Simulation summary

## clean (10-10) surface of ruthenium, recoil ejection of Ru from the surface, cell 0.92 nm², 0 K, top Ru atom (the highest in the slab, 8 Ru-Ru bonds to the surface) recoiling with 17.2 eV at 50° from the outward normal, azimuth random and open, single trajectory
r2SCAN molecular dynamics results
potential energy gain after 132.71 fs: 6.96 eV
potential energy gain after 177.47 fs: 7.63 eV
potential energy gain after 234.12 fs: 7.71 eV

## the aqueous cleavage of the Si-N bond of Si(NH2)3-NHSi(OH)3 (a cluster model of silicon nitride) by HF with H3O⁺, 3 further explicit waters, etchant at 1 mol/L, its parts already together, associative path
ωB97M-V/SMD//B3LYP-D4 results
remark: this method missed its lab check; in ωB97M-V/SMD it lies below a neighboring minimum, so is no barrier from that side
fourth transition-state free energy with respect to infinitely separated reactants (2 hydrogen transfers, 25 °C): -106.1 kJ mol⁻¹
relative free energy of the H-transfer TS6 with respect to the isolated reactants at 25 °C: -136.0 kJ mol⁻¹

## monolayer ZrS2 on a polar monolayer of α-In2Se3-type Al2Se3, 1×1 on 1×1 cells, the polar layer strained to fit, the polar layer's dipole away from ZrS2, which lies on its sixfold side
rev-vdW-DF2 results
remark: not checked against measurements
VBM energy with the top-side vacuum level set to zero: -6.455 eV
conduction band minimum relative to the top vacuum level: -5.517 eV

## Mo at the coincidence interface of Ir(111) with bcc Ta(110), one solute per 0.77 nm² of interface, lattice-matched at 6:5 surface cells with a 19.5° twist, mismatch strain of 0.8% and -1.3% taken up by Ta
r²SCAN results
remark: not checked against measurements; an idealized interface, with no sites tried inside the Ta
segregation energy at the most stable site, relative to a substitutional site in bulk Ir (negative = favorable segregation): 0.14 eV

## bixbyite indium sesquioxide (Ia-3), Ti-N pair (Ti_{In}–N_{O}), charge 0, C1 symmetry, local vibrational mode: the 3rd highest of 3, mostly of atoms other than the defect's N, in a phonon gap
r²SCAN results
remark: the structure may be metastable in r2SCAN; may lie within the host's longitudinal optical band
fraction of the mode's kinetic energy on one O atom 2.73 Å from the defect N atom: 0.15
fractional contribution to the mode kinetic energy from a Ti neighbour 1.85 Å away from the N of the defect: 0.15
fraction of the mode's kinetic energy on a nearby O atom: 0.14
fraction of the mode's kinetic energy on a nearby In atom: 0.09
fraction of the mode's kinetic energy on one In atom 2.26 Å from the defect N atom: 0.03

## SiO2 on Si3N4, N atom (bonded to 3 Si at 1.67 to 1.79 Å; 3.3 Å from the defect's centre; 4.1 Å into the amorphous Si3N4 from the interface) at a Si dangling bond (backed by three N) with B in place of the Si (charge 0; 6.6 Å into the amorphous Si3N4 from the interface) in a stack
HSE06 ΔSCF results
remark: atoms' shifts narrowly missed their lab check; one small model of the interface
N 1s core-level shift (CLS) referenced to the same atom in the defect-free cell: -0.03 eV

## bare (10-10) face of AlN, Ge atom (in GeH3; bonded to 3 H, and to N of the surface) of reacted GeH4 (split into GeH3 (on N) and H (on Al)), adsorption density 1.08 nm⁻²
r2SCAN on r2SCAN+rVV10 geometries results
remark: other products may be lower
Q_Bader of Ge (ground state): 1.51 e
atoms-in-molecules (AIM) charge on Ge with the core vacancy present and its charge counted: 1.54 e
core-hole-induced increase in the adsorbate's Bader electron count (overestimates CT): 0.41

## mono-H-terminated Ge(100)-(2×1) (one H bonded to each dimer atom), etch step (*Ge)2GeBr2 + Br(g) → (*Ge)GeBr3 + *Ge• (Br• breaking the Ge-Ge back bond; once the site has reacted with 1 HBr), lateral cell area of 1.28 nm²
r2SCAN+rVV10 results
remark: its electronic state is in doubt; the saddle covers only part of the step
germanium-bromine distance in the transition-state geometry, for the bond that forms: 3.17 Å
Ge-Ge interatomic distance at the saddle point, a bond the reaction breaks: 2.49 Å
lower bound for the TS imaginary mode (magnitude): 39 cm⁻¹